Sc2GaAl2N5 in R-3m
functional: DD-r2SCANH
calculated width of the largest electronic gap close to E<sub>F</sub>: 2.592 eV
calculated highest occupied to lowest unoccupied eigenvalue gap: 2.592 eV

Ba2LaNbO6 in C2/m, Pb substituting for Nb, 1 in 4
functional: DFT (PBEsol)
calculated width of the largest electronic gap close to E<sub>F</sub>: 2.776 eV
calculated highest occupied to lowest unoccupied eigenvalue gap: 0.000 eV

β-yttrium disilicate, Ag<sub>Si</sub>, substituted fraction x = 1/6
functional: DFT (PBEsol)
calculated width of the largest electronic gap close to E<sub>F</sub>: 3.334 eV
calculated highest occupied to lowest unoccupied eigenvalue gap: 0.324 eV

BaMg2O3 in Immm, Br substituting for O (6-fold site), 16.7% Br
functional: DFT (PBEsol)
calculated width of the largest electronic gap close to E<sub>F</sub>: 2.274 eV
calculated highest occupied to lowest unoccupied eigenvalue gap: 0.000 eV